At the PET-OMAD-S (machine-learned potential) level, MgTaRh2 in I4/mmm shows a lowest optical phonon at the zone centre (negative if imaginary) of 137.9 cm⁻¹.
At the LDA level, Na4BrCl3 in #221 shows a volume of 21.8 Å³/atom.